Simulation summary

Calculations on the point defect Fe_i in zinc-blende BP (μ_i = μ_i(pure element) for every species) with HSE06 (remark: a lower state may be missing; a hybrid suits this metal reservoir poorly; not checked against measurements) yield a formation energy with Fermi level in mid gap of 3.45 eV, a most stable charge with Fermi level in mid gap of 0.00 e, a formation energy with Fermi level at valence band top (charge +1) of 2.84 eV and a formation energy with Fermi level at valence band top (charge 0) of 3.45 eV.
Calculations on an ordered monolayer of the carboxylic acid C9H18O2 (R-COOH → RCOO* + ½ H2, R = octyl) on pristine Ta(110) (coverage 5.21 molecules nm⁻², 2 per surface cell) with rev-vdW-DF2 (remark: a carboxylate has bent over, and binds through its carbon too) yield a number of gauche bonds in the tails of 0 per cell, a mean number of bonds to the surface of 7.5 per molecule, a mean bond length from the molecule's O to the surface's Ta of 2.24 Å and a mean bond length from the molecule's C to the surface's Ta of 2.42 Å.
Calculations on an In atom (bonded to 5 O; to 6 O without the defect; 2.29 Å from the defect) at an O vacancy (charge 0; the missing O was bonded to 3 In; nearest metals In at 1.8 Å, In at 2.3 Å, In at 2.3 Å, Ga at 3.6 Å and Zn at 3.6 Å) in low-density a-InGaZnO4 (ρ = 5.53 g/cm³) with r²SCAN (remark: not checked against measurements; a learned potential made the glass; with the core hole its sign may differ) yield an initial-state In 1s binding-energy shift (relative to its element's mean in the defect-free film) of -0.10 eV and an initial-state In 1s binding-energy shift (relative to the same atom without the defect) of 0.54 eV.
Calculations on the etch step (*O)2ZrF2 + HF(g) → (*O)ZrF3···*OH (HF adding across the Zr-O back bond; once the site has reacted with 1 HF; Zr in place of the reacting Si atom; the site also has a dative bond to *OH) on α-cristobalite SiO2(101) with 4.9 single silanols per nm² (1.63 nm² cell) with rev-vdW-DF2//r²SCAN+rVV10 (remark: not checked against measurements) yield an adsorption energy before reaction (negative if bound) of -0.60 eV, a reaction energy (from the separated reactants to the product) of -0.65 eV and a reaction energy (from the separated reactants to the product, at the best site found) of -0.77 eV.
Calculations on one Ni atom on free-standing monolayer 1H-WSe2 with O in place of one Se of the upper face (where it lands from above, in a periodic sheet of 81 atoms) with HSE06+rVV10 on r²SCAN+rVV10 geometries yield a highest filled level relative to the vacuum (on the atom's side) of -5.34 eV and a lowest empty level relative to the vacuum (on the atom's side) of -3.47 eV.
Calculations on gaseous C5F12 (name: perfluoropentane) with ωB97M-V//ωB97X-D3(BJ) (remark: probably too low, as the hole spreads too widely) yield a vertical ionization energy of 12.63 eV.
With r²SCAN-D4//ωB97X-D3(BJ), we obtain for dissociative electron capture by gaseous SiBr4 to give SiBr3⁻ and atomic bromine (remark: not checked against measurements) a thermochemical threshold energy at 0 K of 0.75 eV.
With a collision-limit estimate on CCSD(T)//PBE0-D3(BJ), we obtain for the gas-phase reaction Rh(iPr-amd)(C2H4)2 → Rh(iPr-amd)(C2H4) + C2H4 (iPr-amd: N,N'-diisopropylacetamidinato) (remark: not checked against measurements) a log10 of an upper bound on the high-pressure rate constant in s⁻¹ (200 °C) of 2.0, a log10 of an upper bound on the high-pressure rate constant in s⁻¹ (300 °C) of 5.0 and a log10 of an upper bound on the high-pressure rate constant in s⁻¹ (400 °C) of 7.0.